Calculated properties

r²SCAN+rVV10 gives Ni11Ge2Te4 [P4mm] a formation energy per atom of -0.22 eV per atom.
DFT-r2SCAN predicts that Pt4Cu3Zn intermetallic [No. 139] has a formation energy per atom of -0.29 eV per atom.
DFT-r2SCAN predicts that ZrCo6As4 (zirconium cobalt arsenide) [No. 187] has a formation energy per atom of -0.29 eV per atom.
DFT-r2SCAN predicts that NaPtO5S [No. 15] has a formation energy per atom of -1.31 eV per atom.
DFT-r2SCAN predicts that Fr2LiGa3F12 [R-3m] has a formation energy per atom of -3.03 eV per atom.
r²SCAN+rVV10 predicts that YAt2Br [No. 12] has a formation energy per atom of -1.59 eV per atom.
DFT-r2SCAN predicts that ordered CaMg0.5Zn2.5 [No. 63] has a formation energy per atom of -0.19 eV per atom.
DFT-r2SCAN gives Sr2Mg2Ni15 intermetallic [No. 166] a formation energy per atom of -0.01 eV per atom.
r²SCAN+rVV10 predicts that C10H14N3NaO5S [No. 2] has a formation energy per atom of -0.45 eV per atom.
DFT-r2SCAN predicts that Zr3CSb [Cmcm] has a formation energy per atom of -0.90 eV per atom.
r²SCAN+rVV10 predicts that Na2Mn2VTe6 (sodium manganese vanadium telluride) [No. 12] has a formation energy per atom of -0.64 eV per atom.
DFT-r2SCAN predicts that K2H2P2O6·2H2O [P21/c] has a formation energy per atom of -1.69 eV per atom.
r²SCAN+U+rVV10 gives Rb3LiMn2Br9 [P-3m1] a formation energy per atom of -1.54 eV per atom.
DFT-r2SCAN gives Sc2Pd3In5 intermetallic [No. 36] a formation energy per atom of -0.61 eV per atom.
r²SCAN+rVV10 predicts that Y5Bi4Se (yttrium bismuth selenide) [No. 87] has a formation energy per atom of -1.31 eV per atom.
DFT-r2SCAN gives La2AuZn3Ge4 (lanthanum gold zinc germanide) [No. 115] a formation energy per atom of -0.56 eV per atom.